Relaxed structures from a DFT study of these cases:
- HfCl4 adsorbed on a full inhibitor layer of 1,3-diisopropylimidazol-2-ylidene (bound by IiPr → IiPr*; 1.3 per nm²) on bare Cu(111)
- the reaction HfCl4 → HfCl3* + Cl* at a full inhibitor layer of 1,3-diisopropylimidazol-2-ylidene (bound by IiPr → IiPr*; 1.3 per nm²) on bare Cu(111)
- HfCl4 adsorbed on a full inhibitor layer of 1,3-diisopropylimidazol-2-ylidene (bound by IiPr → IiPr*; 1.3 per nm²), less one molecule per cell, on bare Cu(111)
- the reaction HfCl4 → HfCl3* + Cl* at a full inhibitor layer of 1,3-diisopropylimidazol-2-ylidene (bound by IiPr → IiPr*; 1.3 per nm²), less one molecule per cell, on bare Cu(111)

They can include metastable forms and reference structures, such as a clean host or a free molecule. Learned potentials proposed many of the starting structures, and made any amorphous part.

A slab (C18Cl4Cu108H32HfN4), relaxed in r2SCAN+rVV10 with the first 54 atoms held:
167
Lattice="13.0813 0 0 -6.5407 11.3288 0 0 0 25" pbc="T T F"
Cu 2.907 0 6
Cu 7.267 0 6
Cu 11.628 0 6
Cu 0.727 1.259 6
Cu 5.087 1.259 6
Cu 9.448 1.259 6
Cu -1.454 2.518 6
Cu 2.907 2.518 6
Cu 7.267 2.518 6
Cu 0.727 3.776 6
Cu 5.087 3.776 6
Cu 9.448 3.776 6
Cu -1.454 5.035 6
Cu 2.907 5.035 6
Cu 7.267 5.035 6
Cu -3.634 6.294 6
Cu 0.727 6.294 6
Cu 5.087 6.294 6
Cu -1.454 7.553 6
Cu 2.907 7.553 6
Cu 7.267 7.553 6
Cu -3.634 8.811 6
Cu 0.727 8.811 6
Cu 5.087 8.811 6
Cu -5.814 10.07 6
Cu -1.453 10.07 6
Cu 2.907 10.07 6
Cu 1.454 0 8.056
Cu 5.814 0 8.056
Cu 10.174 0 8.056
Cu -0.727 1.259 8.056
Cu 3.634 1.259 8.056
Cu 7.994 1.259 8.056
Cu 1.454 2.518 8.056
Cu 5.814 2.518 8.056
Cu 10.174 2.518 8.056
Cu -0.727 3.776 8.056
Cu 3.634 3.776 8.056
Cu 7.994 3.776 8.056
Cu -2.907 5.035 8.056
Cu 1.454 5.035 8.056
Cu 5.814 5.035 8.056
Cu -0.727 6.294 8.056
Cu 3.634 6.294 8.056
Cu 7.994 6.294 8.056
Cu -2.907 7.553 8.056
Cu 1.454 7.553 8.056
Cu 5.814 7.553 8.056
Cu -5.087 8.811 8.056
Cu -0.727 8.811 8.056
Cu 3.634 8.811 8.056
Cu -2.907 10.07 8.056
Cu 1.454 10.07 8.056
Cu 5.814 10.07 8.056
Cu 8.727 0.01 10.14
Cu 2.172 1.245 10.091
Cu 6.531 1.249 10.093
Cu 10.86 1.238 10.146
Cu -0.005 2.502 10.083
Cu 4.346 2.493 10.088
Cu 8.725 2.473 10.147
Cu 2.176 3.757 10.093
Cu 6.537 3.757 10.085
Cu 10.894 3.762 10.081
Cu -0.003 5.021 10.09
Cu 4.354 5.017 10.081
Cu 8.716 5.025 10.084
Cu -2.198 6.288 10.092
Cu 2.17 6.278 10.095
Cu 6.545 6.302 10.135
Cu -0.011 7.53 10.091
Cu 4.35 7.545 10.089
Cu 8.678 7.535 10.149
Cu -2.186 8.794 10.088
Cu 2.169 8.801 10.084
Cu 6.544 8.765 10.15
Cu -4.371 10.054 10.086
Cu -0.005 10.054 10.084
Cu 4.362 10.055 10.094
Cu -2.184 11.312 10.09
Cu 6.526 11.317 10.089
Cu 0.723 1.244 12.127
Cu 5.07 1.238 12.145
Cu -1.441 2.503 12.082
Cu 7.249 2.487 12.144
Cu 5.066 3.742 12.097
Cu 0.726 3.762 12.129
Cu 9.438 3.774 12.093
Cu -1.449 5.036 12.102
Cu 2.888 5.008 12.129
Cu 7.271 4.995 12.088
Cu 5.049 6.277 12.081
Cu 9.441 6.276 12.145
Cu -1.461 7.536 12.144
Cu 2.884 7.529 12.13
Cu -3.628 8.796 12.099
Cu 0.709 8.781 12.109
Cu 5.068 8.787 12.145
Cu -1.463 10.05 12.132
Cu 2.907 10.04 12.095
Cu 7.257 10.062 12.099
Cu -3.634 11.324 12.112
Cu 0.697 11.313 12.098
Cu 5.085 11.301 12.141
Cu 2.895 2.497 12.153
Cu 0.717 6.275 12.151
Cu 9.456 1.253 12.579
Cu 7.241 7.518 12.579
H 5.987 5.267 13.945
H 10.71 3.49 13.956
H -4.643 9.629 14.004
H 1.711 10.457 14.001
C 9.427 1.331 14.583
C 7.26 7.427 14.582
H -0.592 2.057 14.89
H 4.186 6.662 14.904
H -0.163 3.76 14.994
H 3.79 4.947 14.988
C 5.899 5.345 15.042
C 10.8 3.401 15.051
H 2.38 8.413 15.139
C -4.673 9.617 15.106
H 3.72 9.561 15.147
C 1.756 10.462 15.101
H 1.3 0.352 15.173
H 5.699 3.229 15.213
H -2.056 5.514 15.225
H -0.056 9.342 15.209
H 6.469 10.568 15.176
H -2.837 10.698 15.206
H -2.624 8.948 15.26
H -0.302 11.087 15.296
N 8.833 0.451 15.445
N 9.894 2.312 15.419
C -0.851 3.001 15.376
H 7.363 3.783 15.383
H 9.358 4.977 15.42
C 4.464 5.716 15.376
N 6.79 6.445 15.415
N 7.849 8.308 15.447
C 2.718 9.37 15.54
C 6.327 4.017 15.637
C -3.252 9.771 15.61
C 0.345 10.27 15.623
C -5.603 10.728 15.564
C -2.686 4.732 15.657
Cl 0.968 6.167 16.265
Cl 2.581 2.687 16.528
H -0.724 2.882 16.457
H 4.339 5.815 16.459
H 2.768 9.293 16.63
C 9.601 2.042 16.737
H 6.207 3.992 16.724
H -2.55 4.753 16.742
C 7.077 6.715 16.734
H -3.206 9.822 16.701
H 0.316 10.198 16.713
H -5.644 10.792 16.656
C 8.93 0.869 16.752
C 7.747 7.889 16.753
H 9.894 2.695 17.54
H 6.781 6.062 17.535
H 8.518 0.307 17.571
H 8.154 8.451 17.574
Hf 1.721 4.501 17.658
Cl -0.008 3.833 19.042
Cl 3.342 5.348 19.073

A slab (C18Cl4Cu108H32HfN4), relaxed in r2SCAN+rVV10 with the first 54 atoms held:
167
Lattice="13.0813 0 0 -6.5407 11.3288 0 0 0 25" pbc="T T F"
Cu 2.907 0 6
Cu 7.267 0 6
Cu 11.628 0 6
Cu 0.727 1.259 6
Cu 5.087 1.259 6
Cu 9.448 1.259 6
Cu -1.454 2.518 6
Cu 2.907 2.518 6
Cu 7.267 2.518 6
Cu 0.727 3.776 6
Cu 5.087 3.776 6
Cu 9.448 3.776 6
Cu -1.454 5.035 6
Cu 2.907 5.035 6
Cu 7.267 5.035 6
Cu -3.634 6.294 6
Cu 0.727 6.294 6
Cu 5.087 6.294 6
Cu -1.454 7.553 6
Cu 2.907 7.553 6
Cu 7.267 7.553 6
Cu -3.634 8.811 6
Cu 0.727 8.811 6
Cu 5.087 8.811 6
Cu -5.814 10.07 6
Cu -1.453 10.07 6
Cu 2.907 10.07 6
Cu 1.454 0 8.056
Cu 5.814 0 8.056
Cu 10.174 0 8.056
Cu -0.727 1.259 8.056
Cu 3.634 1.259 8.056
Cu 7.994 1.259 8.056
Cu 1.454 2.518 8.056
Cu 5.814 2.518 8.056
Cu 10.174 2.518 8.056
Cu -0.727 3.776 8.056
Cu 3.634 3.776 8.056
Cu 7.994 3.776 8.056
Cu -2.907 5.035 8.056
Cu 1.454 5.035 8.056
Cu 5.814 5.035 8.056
Cu -0.727 6.294 8.056
Cu 3.634 6.294 8.056
Cu 7.994 6.294 8.056
Cu -2.907 7.553 8.056
Cu 1.454 7.553 8.056
Cu 5.814 7.553 8.056
Cu -5.087 8.811 8.056
Cu -0.727 8.811 8.056
Cu 3.634 8.811 8.056
Cu -2.907 10.07 8.056
Cu 1.454 10.07 8.056
Cu 5.814 10.07 8.056
Cu 8.728 0.012 10.142
Cu 2.172 1.247 10.091
Cu 6.531 1.25 10.094
Cu 10.86 1.241 10.15
Cu -0.004 2.503 10.084
Cu 4.347 2.494 10.087
Cu 8.725 2.474 10.146
Cu 2.177 3.759 10.092
Cu 6.538 3.76 10.085
Cu 10.895 3.762 10.082
Cu -0.001 5.022 10.089
Cu 4.355 5.019 10.081
Cu 8.716 5.027 10.083
Cu -2.197 6.289 10.09
Cu 2.171 6.28 10.094
Cu 6.546 6.304 10.136
Cu -0.01 7.532 10.09
Cu 4.352 7.548 10.089
Cu 8.678 7.537 10.147
Cu -2.187 8.796 10.087
Cu 2.17 8.803 10.084
Cu -4.372 10.057 10.087
Cu -0.004 10.057 10.084
Cu 4.363 10.058 10.096
Cu -2.185 11.313 10.09
Cu 6.526 11.319 10.091
Cu 6.546 8.767 10.153
Cu 0.723 1.246 12.131
Cu 5.071 1.239 12.146
Cu -1.438 2.506 12.088
Cu 2.896 2.5 12.15
Cu 7.248 2.491 12.144
Cu 5.067 3.743 12.094
Cu 0.727 3.763 12.13
Cu 9.439 3.778 12.089
Cu -1.447 5.04 12.098
Cu 2.888 5.011 12.126
Cu 7.271 4.997 12.092
Cu 0.718 6.278 12.149
Cu 5.05 6.279 12.079
Cu 9.441 6.279 12.141
Cu -1.462 7.539 12.141
Cu 2.886 7.532 12.128
Cu -3.631 8.799 12.096
Cu 0.709 8.784 12.108
Cu 5.069 8.789 12.148
Cu 2.908 10.042 12.097
Cu -1.463 10.053 12.13
Cu 7.255 10.065 12.106
Cu -3.635 11.328 12.111
Cu 0.697 11.315 12.099
Cu 5.085 11.304 12.146
Cu 9.456 1.259 12.57
Cu 7.242 7.516 12.579
H 10.699 3.497 13.937
H 5.88 5.327 13.938
H -4.534 9.555 14.008
H 1.757 10.451 14.001
C 9.396 1.364 14.573
C 7.242 7.427 14.583
C 10.729 3.456 15.039
H -0.233 3.809 15.046
H 3.707 4.958 15.005
C 5.809 5.384 15.038
H 4.083 6.684 14.969
H -0.662 2.104 15.059
C -4.539 9.533 15.111
C 1.784 10.474 15.103
H 1.698 0.323 15.222
H 5.622 3.264 15.193
H 9.259 5.035 15.224
H -2.148 5.576 15.168
H 2.492 8.456 15.183
H -2.579 8.627 15.21
H -0.003 9.306 15.181
H 3.783 9.66 15.197
H -2.588 10.391 15.191
H 6.738 10.719 15.222
H 7.29 3.823 15.302
H -0.287 11.045 15.271
N 8.801 0.487 15.435
N 9.817 2.371 15.401
C 4.375 5.726 15.405
N 6.699 6.482 15.416
C -0.939 3.084 15.457
N 7.849 8.29 15.453
C 6.264 4.049 15.599
C 10.27 4.804 15.565
C 2.784 9.431 15.575
C -3.099 9.511 15.587
C 0.372 10.241 15.604
C -5.318 10.743 15.6
Cl 0.748 6.355 15.707
H -0.855 3.051 16.548
H 4.263 5.778 16.493
C 8.846 0.935 16.735
C 9.49 2.122 16.714
H 6.191 4.015 16.69
H -2.778 4.857 16.657
C 6.962 6.759 16.739
H 2.816 9.373 16.667
H -3.029 9.534 16.678
H 0.329 10.163 16.694
H -5.339 10.792 16.693
C 7.69 7.896 16.761
Cl 2.298 3.137 17.089
H 9.746 2.8 17.509
H 6.607 6.135 17.54
H 8.424 0.377 17.551
Hf 1.308 5.162 17.586
H 8.101 8.452 17.584
Cl -0.573 4.83 18.89
Cl 2.747 6.436 18.869

A slab (C18Cu108H32N4), relaxed in r2SCAN+rVV10 with the first 54 atoms held:
162
Lattice="13.0813 0 0 -6.5407 11.3288 0 0 0 25" pbc="T T F"
Cu 2.907 0 6
Cu 7.267 0 6
Cu 11.628 0 6
Cu 0.727 1.259 6
Cu 5.087 1.259 6
Cu 9.448 1.259 6
Cu -1.454 2.518 6
Cu 2.907 2.518 6
Cu 7.267 2.518 6
Cu 0.727 3.776 6
Cu 5.087 3.776 6
Cu 9.448 3.776 6
Cu -1.454 5.035 6
Cu 2.907 5.035 6
Cu 7.267 5.035 6
Cu -3.634 6.294 6
Cu 0.727 6.294 6
Cu 5.087 6.294 6
Cu -1.454 7.553 6
Cu 2.907 7.553 6
Cu 7.267 7.553 6
Cu -3.634 8.811 6
Cu 0.727 8.811 6
Cu 5.087 8.811 6
Cu -5.814 10.07 6
Cu -1.453 10.07 6
Cu 2.907 10.07 6
Cu 1.454 0 8.056
Cu 5.814 0 8.056
Cu 10.174 0 8.056
Cu -0.727 1.259 8.056
Cu 3.634 1.259 8.056
Cu 7.994 1.259 8.056
Cu 1.454 2.518 8.056
Cu 5.814 2.518 8.056
Cu 10.174 2.518 8.056
Cu -0.727 3.776 8.056
Cu 3.634 3.776 8.056
Cu 7.994 3.776 8.056
Cu -2.907 5.035 8.056
Cu 1.454 5.035 8.056
Cu 5.814 5.035 8.056
Cu -0.727 6.294 8.056
Cu 3.634 6.294 8.056
Cu 7.994 6.294 8.056
Cu -2.907 7.553 8.056
Cu 1.454 7.553 8.056
Cu 5.814 7.553 8.056
Cu -5.087 8.811 8.056
Cu -0.727 8.811 8.056
Cu 3.634 8.811 8.056
Cu -2.907 10.07 8.056
Cu 1.454 10.07 8.056
Cu 5.814 10.07 8.056
Cu 8.73 0.012 10.14
Cu 2.172 1.247 10.089
Cu 10.862 1.241 10.148
Cu 6.532 1.25 10.092
Cu -0.004 2.504 10.085
Cu 4.347 2.495 10.086
Cu 8.727 2.474 10.146
Cu 2.177 3.76 10.092
Cu 6.538 3.76 10.084
Cu 10.895 3.763 10.083
Cu -0.002 5.023 10.088
Cu 4.354 5.02 10.082
Cu 8.716 5.026 10.084
Cu -2.197 6.29 10.09
Cu 2.171 6.281 10.095
Cu 6.544 6.303 10.137
Cu -0.011 7.533 10.089
Cu 4.351 7.547 10.091
Cu 8.676 7.536 10.147
Cu -2.188 8.796 10.087
Cu 2.17 8.804 10.085
Cu -4.372 10.056 10.086
Cu -0.004 10.057 10.084
Cu 4.364 10.057 10.096
Cu -2.184 11.313 10.088
Cu 6.526 11.318 10.091
Cu 6.544 8.766 10.151
Cu 0.724 1.246 12.129
Cu 5.072 1.239 12.141
Cu -1.436 2.509 12.088
Cu 2.897 2.499 12.146
Cu 7.251 2.49 12.141
Cu 5.066 3.743 12.093
Cu 0.728 3.765 12.129
Cu 9.439 3.778 12.094
Cu -1.449 5.041 12.097
Cu 2.887 5.013 12.13
Cu 7.27 4.997 12.09
Cu 0.717 6.28 12.146
Cu 5.046 6.278 12.087
Cu 9.44 6.279 12.142
Cu -1.462 7.54 12.141
Cu 2.885 7.533 12.132
Cu -3.632 8.797 12.097
Cu 0.709 8.785 12.108
Cu 5.067 8.789 12.149
Cu 2.909 10.045 12.099
Cu -1.463 10.053 12.128
Cu 7.256 10.063 12.102
Cu -3.634 11.326 12.11
Cu 0.702 11.317 12.095
Cu 5.086 11.304 12.146
Cu 9.466 1.269 12.58
Cu 7.233 7.509 12.579
H 10.87 3.449 13.96
H 5.847 5.307 13.953
H -4.621 9.573 14.002
H 1.68 10.532 13.998
C 9.476 1.362 14.584
C 7.22 7.406 14.583
H -0.443 2.186 15.148
C 10.874 3.431 15.063
H 7.396 3.809 15.147
H -0.121 3.921 15.146
H 3.763 4.804 15.137
C 5.844 5.322 15.056
H 4.063 6.543 15.143
C -4.628 9.553 15.105
C 1.685 10.552 15.1
H 6.231 0.044 15.2
H 1.511 0.325 15.222
H 5.747 3.191 15.166
H 9.341 4.964 15.157
H -2.083 5.559 15.179
H 2.076 8.449 15.217
H -2.629 8.743 15.209
H 3.537 9.442 15.204
H -0.229 9.611 15.172
H -2.719 10.505 15.179
H 6.595 10.655 15.204
N 8.865 0.493 15.447
N 9.987 2.32 15.422
N 6.717 6.442 15.418
N 7.821 8.279 15.448
C -0.79 3.148 15.532
C 6.393 3.99 15.539
C -2.74 4.768 15.549
C 4.422 5.585 15.524
C 2.516 9.378 15.589
C -3.189 9.604 15.581
C 0.245 10.509 15.574
C -5.467 10.723 15.591
H -0.726 3.143 16.624
H 6.418 3.928 16.63
H -2.765 4.828 16.641
H 4.358 5.587 16.616
C 9.694 2.05 16.739
C 7.004 6.713 16.737
H 2.547 9.337 16.682
H -3.119 9.637 16.672
H 0.173 10.477 16.665
H -5.501 10.764 16.684
C 8.987 0.9 16.755
C 7.7 7.87 16.756
H 10.015 2.689 17.543
H 6.688 6.069 17.538
H 8.568 0.342 17.573
H 8.113 8.43 17.576

A slab (C18Cl4Cu108H32HfN4), relaxed in r2SCAN+rVV10 with the first 54 atoms held:
167
Lattice="13.0813 0 0 -6.5407 11.3288 0 0 0 25" pbc="T T F"
Cu 2.907 0 6
Cu 7.267 0 6
Cu 11.628 0 6
Cu 0.727 1.259 6
Cu 5.087 1.259 6
Cu 9.448 1.259 6
Cu -1.454 2.518 6
Cu 2.907 2.518 6
Cu 7.267 2.518 6
Cu 0.727 3.776 6
Cu 5.087 3.776 6
Cu 9.448 3.776 6
Cu -1.454 5.035 6
Cu 2.907 5.035 6
Cu 7.267 5.035 6
Cu -3.634 6.294 6
Cu 0.727 6.294 6
Cu 5.087 6.294 6
Cu -1.454 7.553 6
Cu 2.907 7.553 6
Cu 7.267 7.553 6
Cu -3.634 8.811 6
Cu 0.727 8.811 6
Cu 5.087 8.811 6
Cu -5.814 10.07 6
Cu -1.453 10.07 6
Cu 2.907 10.07 6
Cu 1.454 0 8.056
Cu 5.814 0 8.056
Cu 10.174 0 8.056
Cu -0.727 1.259 8.056
Cu 3.634 1.259 8.056
Cu 7.994 1.259 8.056
Cu 1.454 2.518 8.056
Cu 5.814 2.518 8.056
Cu 10.174 2.518 8.056
Cu -0.727 3.776 8.056
Cu 3.634 3.776 8.056
Cu 7.994 3.776 8.056
Cu -2.907 5.035 8.056
Cu 1.454 5.035 8.056
Cu 5.814 5.035 8.056
Cu -0.727 6.294 8.056
Cu 3.634 6.294 8.056
Cu 7.994 6.294 8.056
Cu -2.907 7.553 8.056
Cu 1.454 7.553 8.056
Cu 5.814 7.553 8.056
Cu -5.087 8.811 8.056
Cu -0.727 8.811 8.056
Cu 3.634 8.811 8.056
Cu -2.907 10.07 8.056
Cu 1.454 10.07 8.056
Cu 5.814 10.07 8.056
Cu 8.73 0.01 10.142
Cu 2.167 1.246 10.08
Cu 6.537 1.246 10.088
Cu 10.86 1.241 10.128
Cu -0.013 2.506 10.08
Cu 4.348 2.505 10.083
Cu 8.729 2.471 10.145
Cu 2.175 3.776 10.113
Cu 6.541 3.763 10.08
Cu 10.887 3.763 10.087
Cu -0.009 5.018 10.06
Cu 4.343 5.024 10.115
Cu 8.72 5.02 10.085
Cu -2.183 6.298 10.117
Cu 2.189 6.276 10.091
Cu 6.549 6.302 10.14
Cu -0.022 7.549 10.08
Cu 4.347 7.539 10.102
Cu 8.68 7.538 10.144
Cu -2.183 8.785 10.111
Cu 2.178 8.802 10.091
Cu 6.545 8.762 10.128
Cu -4.366 10.053 10.076
Cu -0.004 10.057 10.087
Cu 4.353 10.05 10.097
Cu -2.188 11.315 10.077
Cu 6.519 11.316 10.076
Cu 0.711 6.269 12.048
Cu 7.256 10.061 12.048
Cu 5.072 1.239 12.111
Cu 0.713 1.25 12.098
Cu 2.9 2.473 12.111
Cu 7.262 2.487 12.12
Cu 11.603 2.483 12.088
Cu 5.083 3.745 12.094
Cu 0.689 3.757 12.115
Cu 9.438 3.751 12.113
Cu -1.445 5.013 12.107
Cu 7.265 4.998 12.093
Cu 5.084 6.287 12.114
Cu 9.426 6.267 12.116
Cu -3.647 8.802 12.109
Cu 0.726 8.796 12.107
Cu 5.08 8.788 12.111
Cu -1.467 10.074 12.106
Cu 2.905 10.076 12.131
Cu -3.639 11.316 12.109
Cu 0.718 11.306 12.104
Cu 5.062 11.313 12.116
Cu 2.892 5.019 12.223
Cu -1.464 7.542 12.223
Cu 2.882 7.543 12.166
Cu 7.266 7.527 12.627
Cu 9.417 1.248 12.754
H -5.442 10.045 13.931
H -1.333 2.366 14.172
H 7.481 4.933 14.22
H 0.852 10.885 14.379
H 6.391 1.859 14.493
H 10.134 4.291 14.548
Cl 2.407 4.55 14.641
H -1.249 4.738 14.636
H 5.118 5.702 14.552
Hf 1.084 6.604 14.599
C 7.425 7.565 14.627
Cl -1.159 7.669 14.646
H 12.355 0.088 14.779
C 9.416 1.282 14.766
H 5.22 0.616 14.92
H 5.294 3.989 14.945
H 5.33 9.727 14.853
Cl 2.797 8.17 14.998
C -5.627 10.048 15.019
H 1.906 0.607 15.131
C -2.032 4.157 15.131
C 6.149 1.097 15.239
C 11.478 2.705 15.186
C 5.585 4.998 15.246
C 7.094 5.138 15.233
C 7.252 0.057 15.349
C 6.017 10.464 15.272
N 7.631 8.658 15.423
N 7.456 6.528 15.518
H -3.58 10.559 15.465
N 10.354 1.852 15.589
H 0.474 2.967 15.597
C -4.582 10.963 15.627
N 8.541 0.706 15.655
H 7.757 3.184 15.764
C -0.397 2.54 16.096
H -2.16 4.575 16.132
H -0.506 9.785 16.052
H 5.978 1.582 16.204
C 7.751 4.177 16.207
H 5.188 5.191 16.247
H -0.188 1.496 16.317
H 5.812 10.564 16.343
H 8.78 4.453 16.422
C 0.349 10.357 16.406
H 1.162 9.661 16.607
C 7.78 8.311 16.744
H -4.737 11.122 16.697
C 7.671 6.967 16.805
C 10.069 1.64 16.916
Cl 0.551 6.062 16.883
C 8.93 0.917 16.957
H -0.522 3.088 17.032
H 7.197 4.119 17.148
H 0.051 10.838 17.341
H -5.124 9.036 17.517
H 7.734 6.297 17.642
H 10.695 2.008 17.708
H 8.382 0.533 17.797

A slab (C18Cl4Cu108H32HfN4), relaxed in r2SCAN+rVV10 with the first 54 atoms held:
167
Lattice="13.0813 0 0 -6.5407 11.3288 0 0 0 25" pbc="T T F"
Cu 2.907 0 6
Cu 7.267 0 6
Cu 11.628 0 6
Cu 0.727 1.259 6
Cu 5.087 1.259 6
Cu 9.448 1.259 6
Cu -1.454 2.518 6
Cu 2.907 2.518 6
Cu 7.267 2.518 6
Cu 0.727 3.776 6
Cu 5.087 3.776 6
Cu 9.448 3.776 6
Cu -1.454 5.035 6
Cu 2.907 5.035 6
Cu 7.267 5.035 6
Cu -3.634 6.294 6
Cu 0.727 6.294 6
Cu 5.087 6.294 6
Cu -1.454 7.553 6
Cu 2.907 7.553 6
Cu 7.267 7.553 6
Cu -3.634 8.811 6
Cu 0.727 8.811 6
Cu 5.087 8.811 6
Cu -5.814 10.07 6
Cu -1.453 10.07 6
Cu 2.907 10.07 6
Cu 1.454 0 8.056
Cu 5.814 0 8.056
Cu 10.174 0 8.056
Cu -0.727 1.259 8.056
Cu 3.634 1.259 8.056
Cu 7.994 1.259 8.056
Cu 1.454 2.518 8.056
Cu 5.814 2.518 8.056
Cu 10.174 2.518 8.056
Cu -0.727 3.776 8.056
Cu 3.634 3.776 8.056
Cu 7.994 3.776 8.056
Cu -2.907 5.035 8.056
Cu 1.454 5.035 8.056
Cu 5.814 5.035 8.056
Cu -0.727 6.294 8.056
Cu 3.634 6.294 8.056
Cu 7.994 6.294 8.056
Cu -2.907 7.553 8.056
Cu 1.454 7.553 8.056
Cu 5.814 7.553 8.056
Cu -5.087 8.811 8.056
Cu -0.727 8.811 8.056
Cu 3.634 8.811 8.056
Cu -2.907 10.07 8.056
Cu 1.454 10.07 8.056
Cu 5.814 10.07 8.056
Cu 8.738 0.004 10.14
Cu 2.169 1.248 10.078
Cu 6.538 1.245 10.084
Cu 10.862 1.243 10.129
Cu -0.007 2.514 10.084
Cu 4.346 2.504 10.083
Cu 8.728 2.468 10.144
Cu 2.174 3.766 10.086
Cu 6.539 3.762 10.083
Cu 10.89 3.763 10.079
Cu 0.001 5.026 10.081
Cu 4.357 5.026 10.081
Cu 8.713 5.021 10.078
Cu -2.191 6.299 10.104
Cu 2.171 6.285 10.052
Cu -0.016 7.538 10.112
Cu 4.345 7.536 10.095
Cu -2.19 8.792 10.112
Cu 2.174 8.801 10.09
Cu 6.535 8.765 10.13
Cu -4.361 10.045 10.096
Cu -0.013 10.043 10.112
Cu 4.354 10.05 10.097
Cu -2.179 11.299 10.101
Cu 6.52 11.322 10.073
Cu 6.542 6.309 10.155
Cu 8.683 7.549 10.16
Cu 7.235 10.064 12.048
Cu 2.881 0.028 12.093
Cu 0.711 1.26 12.103
Cu 5.074 1.259 12.11
Cu 2.895 2.507 12.128
Cu 7.251 2.499 12.122
Cu 11.626 2.496 12.076
Cu 0.729 3.774 12.145
Cu 5.072 3.758 12.096
Cu 9.438 3.752 12.1
Cu -1.444 5.012 12.089
Cu 2.894 5.023 12.115
Cu 7.26 5.003 12.095
Cu 9.421 6.244 12.103
Cu 5.051 6.274 12.135
Cu 0.762 8.771 12.145
Cu 5.061 8.779 12.122
Cu 2.905 10.046 12.138
Cu 0.725 11.318 12.084
Cu 5.059 11.311 12.109
Cu 0.742 6.264 12.151
Cu -1.438 7.5 12.179
Cu 2.886 7.518 12.158
Cu -3.679 8.805 12.152
Cu -1.446 10.083 12.171
Cu 7.236 7.517 12.624
Cu 9.428 1.26 12.656
H -5.48 10.076 13.94
Cl -2.251 8.801 14.05
H -1.331 2.416 14.14
H 0.876 11.022 14.127
H 7.683 4.936 14.257
H 5.257 5.523 14.443
H 10.037 4.293 14.472
H -1.349 4.797 14.518
Hf 2.097 6.237 14.505
C 7.393 7.579 14.63
H 12.312 0.162 14.741
C 9.417 1.3 14.664
H 6.208 1.778 14.676
H 5.233 9.811 14.735
H 5.529 3.843 14.907
H 5.197 0.38 15.041
C -2.111 4.207 15.035
C -5.722 10.077 15.018
C 11.43 2.767 15.137
H 1.814 0.63 15.17
C 5.735 4.878 15.183
C 7.223 5.129 15.241
C 5.92 10.515 15.208
C 0.761 11.311 15.185
C 6.109 0.908 15.33
Cl 2.661 4.13 15.387
N 7.512 8.684 15.429
N 8.544 0.687 15.524
N 10.322 1.883 15.514
N 7.467 6.546 15.527
H 0.39 3.109 15.622
Cl 3.616 7.686 15.575
H -0.201 9.455 15.582
H -3.706 10.584 15.61
Cl 0.165 6.668 15.747
C -4.713 10.995 15.685
H 7.889 3.209 15.861
H -2.24 4.65 16.025
H 1.519 9.447 15.983
C 0.61 10.046 16.003
C -0.477 2.644 16.087
H 5.28 5.079 16.155
H -0.23 1.608 16.309
C 7.853 4.215 16.276
H 5.666 10.585 16.27
H 6.003 1.248 16.365
H 8.864 4.511 16.541
H -4.952 11.176 16.736
C 8.904 0.875 16.837
C 10.024 1.629 16.83
C 7.61 7.001 16.817
C 7.64 8.349 16.753
H -0.66 3.176 17.024
H 0.35 10.262 17.043
H 7.246 4.171 17.184
H 7.749 9.085 17.528
H 10.624 1.999 17.641
H 8.345 0.458 17.654
H 7.683 6.341 17.66
